First-principles data

formula & symmetry & system & functional & mean lateral strain ε$_{lat}$ [%] \\
\hline
WSSe & P$\bar{3}$m1 & +2.4% uniaxial strain along [1-100] & PBE+D3(BJ) & -0.389 \\
Sc2O3 & P-3m1 & +1.2% uniaxial strain along [11-20] & DFT (PBEsol) & -0.537 \\
ReWO$_{6}$ & P4/mmm & +2% uniaxial strain along [001] & DFT (PBEsol) & -0.137 \\
wurtzite InP & - & +3.6% uniaxial strain along [0001] & DFT (PBEsol) & -0.742 \\
Sc$_{4}$YN$_{5}$ & R$\bar{3}$m & +0.5% uniaxial strain along [0001] & DFT (PBEsol) & -0.095 \\
PtS2 & P-3m1 & -0.5% uniaxial strain along [11-20] & PBE+D3(BJ) & 0.274 \\
4H diamond (C) & P6$_{3}$/mmc & +1.6% uniaxial strain along [0001] & DFT (PBEsol) & -0.049 \\
Cu$_{5}$Co$_{6}$Ru$_{3}$ & P3m1 & -0.5% uniaxial strain along [0001] & DFT (PBEsol) & 0.118 \\
delta-MoN & P6$_{3}$mc & +1% uniaxial strain along [0001] & DFT (PBE) & -0.301 \\
BaPbSn2O6 & P4/mmm & -1% uniaxial strain along [110] & DFT (PBE) & 0.253 \\
ScGaAlN3 & I4mm & -1.5% uniaxial strain along [110] & DFT (PBE) & 0.445 \\
NbHfSi$_{2}$C$_{4}$ & P3m1 & -0.75% uniaxial strain along [0001] & DFT (PBEsol) & 0.240 \\
Ca2Sc2CAs2 & P-6m2 & +2.4% uniaxial strain along [0001] & DFT (PBEsol) & -0.603 \\
CdSnP2 & P3m1 & +0.5% uniaxial strain along [11-20] & DFT (PBEsol) & -0.182 \\
AlAu$_{2}$Mg & P6$_{3}$/mmc & -3% uniaxial strain along [0001] & DFT (PBE) & 0.659 \\
rhombohedral FeBiO$_{3}$ & R3c & +1% uniaxial strain along [0001] & DFT (PBEsol) & -0.164 \\
FeMnAs & P4/nmm & +1.5% uniaxial strain along [110] & DFT (PBE) & -0.270 \\
corundum-type Cr$_{2}$O$_{3}$ & - & +1.5% uniaxial strain along [11-20] & DFT (PBEsol) & -0.481 \\
Sn$_{2}$SrSi$_{2}$ & P$\bar{3}$m1 & +2.25% uniaxial strain along [0001] & DFT (PBE) & -0.442 \\
Cu$_{8}$O$_{3}$S & P$\bar{4}$2m & +2% uniaxial strain along [110] & DFT (PBEsol) & -1.037 \\
MoNbS$_{4}$ & P$\bar{6}$m2 & +0.75% uniaxial strain along [11-20] & PBE+D3(BJ) & -0.138 \\
BiSbTe3 & R3m & -0.75% uniaxial strain along [11-20] & PBE+D3(BJ) & 0.243 \\
rhombohedral HfO6SnZn2 & #146 & -1% uniaxial strain along [0001] & DFT (PBE) & 0.247 \\
WTaSe$_{4}$ & P$\bar{3}$m1 & -1.6% uniaxial strain along [1-100] & PBE+D3(BJ) & 0.283 \\